Simulation summary

crystal & space group & system & method & total energy with respect to the C2/m configuration with 46% unlike-atom pairs [meV per atom] \\
\hline
ordered Sc0.75In0.25N & C2/m & C2/m configuration, 38% heteroatomic pairs & PBE & -1.120 \\